1. Ta2W2S7Te [P3m1]: HSE06+D3(BJ) density of states within about 0.4 eV of the Fermi energy 0.308 states/eV per atom
2. ordered Hf0.6Ti0.4Se1.4Te0.6 [P3m1]: rev-vdW-DF2 density of states within about 0.4 eV of the Fermi energy 0.349 states/eV per atom
3. Zn7S5SeTe [R3m]: OFR2 density of states within about 0.4 eV of the Fermi energy 0.136 states/eV per atom
4. Al6AsS4 [Cmcm]: r2SCAN meta-GGA density of states within about 0.4 eV of the Fermi energy 0.207 states/eV per atom